m-HfO2, S-In pair (S_O–In_Hf)
functional: hybrid DFT (HSE06)
remark: In_Hf–S_O(+7) may not be converged; a level of In_Hf–S_O may be missing
metastable ε(7+/6+) − E_v: 1.28 eV
metastable E_c − ε(7+/6+): 4.41 eV

baddeleyite (ZrO2), Mg-F pair (Mg_Zr–F_O)
functional: hybrid DFT (HSE06)
remark: the host may rearrange around F_O–Mg_Zr(+1)
metastable ε(+/0) − E_v: 1.53 eV
metastable E_c − ε(+/0): 3.68 eV